Computed values

Crystal, Symmetry, System, Theory, Remark, Result
scheelite-type BiAsO4, -, (110) in-plane biaxial strain of -1.5%, DFT-r2SCAN, doubtful: two programs disagree under PBEsol, minimum first-shell coordination distance d_min of As 1.694 Å
As2 Na1 O7 Y1, "C2, no. 5", -1% uniaxial strain parallel to [100], DFT-r2SCAN, doubtful: two programs disagree under PBEsol, minimum first-shell coordination distance d_min of As 1.663 Å; longest center-to-vertex distance in the As coordination polyhedron 1.753 Å